DFT results

BNi<sub>6</sub>Si<sub>2</sub> [No. 189] by AM05 → DOS near E<sub>F</sub> (about ±0.2 eV) 0.446 states/eV per atom
RhW [No. 123] by PBE+SOC → DOS near E<sub>F</sub> (about ±0.2 eV) 0.512 states/eV per atom, mean carrier speed at the Fermi energy 7.001 10⁵ m/s